DFT results

Calculations on neutral Vac_O (next to 1 Co, 2 Cr and 1 Fe) in Co1 Cr1 Fe1 O4 [No. 74] (28 atoms/cell) with r²SCAN (remark: not the ground state) yield a density of states within about 0.4 eV of the Fermi energy of 0.226 states/eV per atom, an electron spin polarization in an energy window around EF of -39.05 %, a net spin magnetic moment per cell of 43.95 μ_B and a largest on-site spin moment of 3.869 μ_B. Calculations on InGa2N2As [Imm2] with r²SCAN yield a density of states within about 0.4 eV of the Fermi energy of 0.097 states/eV per atom. With HSE06, we obtain for Nb substituting for Ge in A15 Mo3Ge [Pm-3n] (25% Nb) a density of states within about 0.4 eV of the Fermi energy of 0.443 states/eV per atom. Calculations on Al2 C1 [No. 194] with optB88-vdW yield a density of states within about 0.4 eV of the Fermi energy of 0.046 states/eV per atom.